According to HSE06-D3(BJ)//r2SCAN+rVV10, the reaction benzotriazole → C6H4N3* + H* (by N-H scission) on a-HfO2 (6.7 OH/nm²) (cell footprint 1.19 nm²) (remark: not checked against measurements; one patch of a glass that a learned potential made) has a ΔE_r for forming the adsorbed products from the non-interacting reactants of -1.65 eV.

At the rev-vdW-DF2 level, H–Si bond scission in adsorbed SiH to give adatoms on oxygen-precovered Ru(0001) (11.8 O atoms/nm²) (1.02 nm² of surface per periodic cell) (remark: not checked against measurements) shows a reaction energy for separately adsorbed reactants and products of 0.39 eV.

According to RPBE//rev-vdW-DF2, the reaction CN* → C* + N* on Hf/N-terminated HfN(100) (remark: not checked against measurements; the program warned about an electronic state) has a reaction energy for separately adsorbed reactants and products of 2.60 eV.

At the ωB97M-V//r2SCAN+rVV10 level, the reaction SiH2(g) → SiH2* (addition to dangling bonds; the Si atom bridges the two sites) at two neighbouring top atoms (bare Si and bare Si) on otherwise H-covered 4H-SiC(0001) (0.98 nm² cell) (remark: not checked against measurements; a structure isn't fully relaxed; its electronic state is in doubt) shows a reaction energy from separated reactants to product of -4.39 eV.